Simulation summary

neutral Br atom interacting with a neutral Mo atom in vacuum, energetically most favorable electronic state identified | scalar-relativistic r2SCAN | highest occupied orbital energy (1.3 Å apart) -4.11 eV | highest occupied orbital energy (1.4 Å apart) -3.89 eV | highest occupied orbital energy (1.5 Å apart) -3.97 eV | highest occupied orbital energy (1.6 Å apart) -3.97 eV | highest occupied orbital energy (1.8 Å apart) -4.16 eV | highest occupied orbital energy (2 Å apart) -4.49 eV
Pb-doped rutile TiO$_{2}$ with 1 Pb replacing Ti and 1 O vacancy per 8 formula units, lowest-energy arrangement identified, zero stress, space group Cm (No. 8) | r2SCAN+rVV10 (remark: not checked against measurements; the rutile cell is partly reconstructed) | share of O in the valence band edge 0.69 | share of Pb in the valence band edge 0.23 | share of Ti in the valence band edge 0.07 | share of Ti in the conduction band edge 0.92 | share of O in the conduction band edge 0.07
NiCl2(10-14), reaction Ni(PF3)* + 2 Cl* → Ni vacancy + NiCl2(PF3)(g) at a top Ni atom (originally bonded to 5 Cl), 1.44 nm² cell | ωB97M-V//r2SCAN+rVV10 (remark: not checked against measurements; another spin state is close in energy) | desorption energy of the etch product 3.58 eV
O-vacancy defect near the interface of an amorphous Al$_{2}$O$_{3}$ film on amorphous InGaZn$_{4}$O$_{7}$, 5.1 Å deep in a-Al$_{2}$O$_{3}$ from interface 2, bonded to 3 Al, for E$_{F}$ at the valence band edge of a-InGaZn$_{4}$O$_{7}$ and O$_{2}$ molecules as the reservoir | DFT-HSE06 (remark: one site in one model; a lower structure may be missing; not checked against measurements) | formation energy (charge +2) -2.07 eV